DFT results

| Formula | Space group | Theory | Density [g/cm^3] | Average nearest-neighbor distance [Å] | Cell parameter a [Å] | c-axis lattice parameter [Å] | Average distance from S to its 2 nearest neighbors [Å] |
|---|---|---|---|---|---|---|---|
| SrNiS₃ | P6₃/mmc, No. 194 | DFT (r2SCAN) | 3.966 | 2.459 | 6.398 | 5.729 | 2.274 |